Computed values

At the DFT (PBEsol) level, Rh3Co7 (P3m1) (-1% biaxial strain in the (0001) plane) shows a length of lattice vector a of 2.538 Å, a c lattice constant of 20.36 Å, a mass density of 10.54 g cm⁻³, a mean NN distance of 2.468 Å, a minimum first-shell distance around Rh of 2.538 Å and a maximum distance from Rh to its first-shell neighbors of 2.710 Å.
At the DFT (PBE) level, the silver palladium lead oxide Ag2PdPbO4 (No. 119) (external pressure of 1.5 GPa) shows a V/N of 14.1 Å³/atom.